Calculated properties

Formula, System, Theory, Remark, Result
ring-opening step cyclo[CCHCHCHCH]* → CHCHCHCHC* on the Si-terminated Mo5Si3(110) surface, -, r²SCAN+rVV10//rev-vdW-DF2, the same calculation in rev-vdW-DF2 missed its lab check, "ETS − EIS, with the adsorbed reactant as initial state 1.14 eV"
dissociation of adsorbed CH3OH into adsorbed CH3O and H on N(CH3)2-precovered Mo(321) (3.6 N(CH3)2 per nm²), 1.11 nm² cell, RPBE//rev-vdW-DF2, "the reactant is unbound in this method, so this means little", "ETS − EIS, with the adsorbed reactant as initial state 0.32 eV"
reaction Rh(MeCp)(chd)* → Rh(cyclo[CH2CHCHCHCHCH])(MeCp)* + H* on Rh(111) precovered with 7.6 O per nm², "1.57 nm² cell, chd: 1,3-cyclohexadiene", r²SCAN+rVV10//rev-vdW-DF2, "the same calculation in rev-vdW-DF2 missed its lab check on clean surfaces' barriers; includes a transfer of charge that depends on the cell, and is probably overstated; the layer has a lower arrangement that the search missed; the layer rearranges into a higher form than its reference, and a lower one may exist; the search may have missed a lower arrangement of the layer; the slab's lower magnetic state isn't used", "ETS − EIS, with the adsorbed reactant as initial state 0.57 eV"
SiH3CH3* dissociating to CH3* + SiH3* on Ni/Si-terminated NiSi(111) carrying 0.6 preadsorbed iPr-dad per square nanometre, "1.54 nm² cell, iPr-dad: 1,4-diisopropyl-1,4-diazabutadiene", RPBE//rev-vdW-DF2, "an adsorbed state may be short-lived; a lower path, on which other bonds change too, may exist; the reactant is unbound in this method, so this means little", "ETS − EIS, with the adsorbed reactant as initial state 1.94 eV"
the reaction Ir(cyclo[C(CHCH3)CHCHCHCH])(cod)* → Ir(cod)* + cyclo[C(CHCH3)CHCHCHCH]* on Ir(211), "cod: 1,5-cyclooctadiene", rev-vdW-DF2, "this method missed its lab check; an adsorbate's ring lies on the surface, and has nearly left its metal", "ETS − EIS, with the adsorbed reactant as initial state 0.56 eV"
the reaction cyclo[CH2CH2CH2CHCH]* → cyclo[CH2CH2CHCHCH]* + H* on Si-terminated HfSi(210) (axes b < c < a), -, optB88-vdW//rev-vdW-DF2, the same calculation in rev-vdW-DF2 missed its lab check, "ETS − EIS, with the adsorbed reactant as initial state 0.96 eV; apparent activation energy relative to the gas-phase reactant -0.05 eV"
fragmentation Ta(CH2)(CH3)(a) → Ta(CH3)(a) + CH2(a) on (10-11)-oriented ε-TaN with nitrogen termination, -, optB88-vdW//rev-vdW-DF2, the same calculation in rev-vdW-DF2 missed its lab check, "ETS − EIS, with the adsorbed reactant as initial state 0.61 eV"
reaction Al(hfac)(CH3)2* → Al(CH3)2* + hfac* on Cu(111), hfac: hexafluoroacetylacetonate, optB88-vdW//rev-vdW-DF2, "the same calculation in rev-vdW-DF2 missed its lab check; only an estimate, as no saddle converged", "ETS − EIS, with the adsorbed reactant as initial state 1.70 eV; apparent activation energy relative to the gas-phase reactant 0.88 eV"
reaction SiH3CH3* → CH3* + SiH3* on Co/Si-terminated CoSi(100) precovered with 3.2 Me-amd per nm², "1.56 nm² cell, Me-amd: N,N'-dimethylacetamidinate", r²SCAN+rVV10//rev-vdW-DF2, the same calculation in rev-vdW-DF2 missed its lab check on clean surfaces' barriers; it may split as it lands; the layer has a lower arrangement that the search missed; the slab's lower magnetic state isn't used, "ETS − EIS, with the adsorbed reactant as initial state 1.39 eV"
the reaction Si2H6* → 2 SiH3* on Si-terminated CoSi2(111) precovered with 0.7 iPr-dad per nm², "1.49 nm² cell, iPr-dad: 1,4-diisopropyl-1,4-diazabutadiene", optB88-vdW//rev-vdW-DF2, the same calculation in rev-vdW-DF2 missed its lab check on clean surfaces' barriers, "ETS − EIS, with the adsorbed reactant as initial state 0.91 eV; reverse barrier referenced to the products adsorbed separately 2.29 eV; apparent activation energy relative to the gas-phase reactant 0.33 eV"
CH3OH* → CH3* + OH* on Ru(0001) precovered with 11.8 O atoms/nm², 1.02 nm² cell, r²SCAN+rVV10//rev-vdW-DF2, "the same calculation in rev-vdW-DF2 missed its lab check on clean surfaces' barriers; the barrier may be too high, as the path starts above the reactants' lowest state", "ETS − EIS, with the adsorbed reactant as initial state 2.32 eV; reverse barrier referenced to the products adsorbed separately 1.88 eV; apparent activation energy relative to the gas-phase reactant 1.35 eV; transition-state energy relative to that on the clean surface, both referenced to the gas phase 0.45 eV"
elementary step SiH3OCH3* → CH3O* + SiH3* over silicon-terminated ZrSi2(021) indexed with c < a < b, -, r²SCAN+rVV10//rev-vdW-DF2, the same calculation in rev-vdW-DF2 missed its lab check, "ETS − EIS, with the adsorbed reactant as initial state 0.23 eV; apparent activation energy relative to the gas-phase reactant -0.82 eV"
Ti(CH3)Cl3* dissociation to Ti(CH2)Cl3* + H* on the (110) face of Al-terminated Al3Ti carrying 5.7 C2H5 per nm², 1.4 nm² cell, optB88-vdW//rev-vdW-DF2, "the same calculation in rev-vdW-DF2 missed its lab check on clean surfaces' barriers; an adsorbed state may be short-lived; the layer rearranges into a higher form than its reference, and a lower one may exist; a lower path may have been missed", "ETS − EIS, with the adsorbed reactant as initial state 2.16 eV"
reaction Hf(N(CH3)2)3(NH)* → Hf(HN(CH3)2)(N(CH3)2)2N* on Hf/N-terminated HfN(100), -, optB88-vdW//rev-vdW-DF2, the same calculation in rev-vdW-DF2 missed its lab check, "ETS − EIS, with the adsorbed reactant as initial state 1.74 eV"
the reaction CH4* → CH3* + H* on Al/Co-terminated CoAl(110) precovered with 4.4 AlCl per nm², 0.91 nm² cell, rev-vdW-DF2, this method missed its lab check on clean surfaces' barriers; the program warned about an electronic state, "ETS − EIS, with the adsorbed reactant as initial state 0.61 eV"
reaction Al(CH3CH(CH2)CH3)2(N(CH3)2)* → Al(CH3CH(CH2)CH3)2* + N(CH3)2* on Al-terminated D023-ZrAl3(110), -, rev-vdW-DF2, this method missed its lab check, "ETS − EIS, with the adsorbed reactant as initial state 0.50 eV; apparent activation energy relative to the gas-phase reactant -1.54 eV"